According to DFT-r2SCAN, the (11-1) facet of GaGeO3 (C2/c) has a surface energy γ of 0.20 J/m².
According to DFT-r2SCAN, the (310) facet of Sc3PbC (Pm-3m) has a surface energy γ of 1.60 J/m².
According to DFT-r2SCAN, the (010) facet of TiIrO4 (Cmmm) has a surface energy γ of 0.97 J/m².
At the DFT-PBEsol level, the (10-10) facet of Zr2CSe MAX phase (P63/mmc) shows a surface energy γ of 1.78 J/m².
At the DFT-r2SCAN level, the (11-21) facet of SrNi2Al9 (P6/mmm) (no spin) shows a surface energy γ of 1.09 J/m².
At the DFT-r2SCAN level, the (100) facet of YPtAl (Pnma) shows a surface energy γ of 1.49 J/m².
According to DFT-r2SCAN, the (01-18) facet of Cu6Ge (R-3m) has a surface energy γ of 1.47 J/m².
According to DFT-r2SCAN, the (100) facet of Zr4Ir2N (Fd-3m) has a surface energy γ of 2.01 J/m².
At the r2SCAN+rVV10 level, the (11-3) facet of RbAlI3 (P21/c) shows a surface energy γ of 0.16 J/m².
According to DFT-r2SCAN, the (101) facet of TmCuS2 (Pnma) has a surface energy γ of 0.57 J/m².
According to DFT-r2SCAN, the (001) facet of RhGa15Ge4Sb8Te4 (Cm) has a surface energy γ of 0.56 J/m².
At the DFT-r2SCAN level, the (10-1) facet of Li15CuTa16O48 (P-1) (remark: may be polar) shows a surface energy γ of 0.98 J/m².
At the r2SCAN+rVV10 level, the (0001) facet of magnesium dibromide (P-3m1) shows a surface energy γ of 0.10 J/m².
According to r2SCAN+rVV10, the (001) facet of Ge2Sb2Se5 (P21/m) has a surface energy γ of 0.15 J/m².
According to DFT-r2SCAN, the (130) facet of La2Rh4In3 (Cmce) has a surface energy γ of 1.19 J/m².
At the r2SCAN+rVV10 level, the (001) surface of CdZnSe2 (P-4m2) shows a surface energy γ of 0.61 J/m².
At the DFT-r2SCAN level, the (310) facet of rutile tin(IV) oxide (P42/mnm) shows a surface energy γ of 1.64 J/m².
At the DFT-r2SCAN level, the (11-20) surface of grattarolaite (Fe3O3(PO4)) (R3m) shows a surface energy γ of 1.04 J/m².
At the DFT-r2SCAN level, the (210) surface of Ga16AsN15 (Im-3m) (remark: perhaps lowered by a distortion) shows a surface energy γ of 0.47 J/m².
According to DFT-r2SCAN, the (11-20) facet of Chevrel phase InMo6S8 has a surface energy γ of 0.50 J/m².
At the r2SCAN+D4 level, the (0001) facet of hexagonal Sb2Te (P-3m1) shows a surface energy γ of 0.17 J/m².
At the r2SCAN+rVV10 level, the (11-2) surface of Li2InAlTe4 (C2) shows a surface energy γ of 0.46 J/m².
At the DFT-r2SCAN level, the (102) facet of ErCoSi (Pnma) shows a surface energy γ of 1.70 J/m².
At the r2SCAN+rVV10 level, the (101) facet of zinc indium selenide (I-4) (remark: may be polar) shows a surface energy γ of 0.58 J/m².
At the DFT-r2SCAN level, the (2-1-12) facet of SrAs2O6 (P-31m) shows a surface energy γ of 0.83 J/m².
According to DFT-r2SCAN, the (110) facet of RuPdAl2 (P4/mmm) has a surface energy γ of 2.01 J/m².
According to DFT-r2SCAN, the (110) facet of Ta4GeB (P4/mcc) has a surface energy γ of 2.89 J/m².
According to DFT-r2SCAN, the (10-12) facet of MnFe4Ga (P3m1) has a surface energy γ of 1.97 J/m².
According to DFT-r2SCAN, the (113) surface of Zr6O2N (Pnnm) has a surface energy γ of 1.84 J/m².
According to DFT-r2SCAN, the (001) facet of LaPdSb2 (P4/nmm) has a surface energy γ of 0.90 J/m².
According to DFT-PBEsol, the (100) facet of BeGa2S4 (I-4) has a surface energy γ of 0.64 J/m².
According to DFT-r2SCAN, the (20-21) surface of Zr3Cu4Ge2 (P-62m) has a surface energy γ of 1.88 J/m².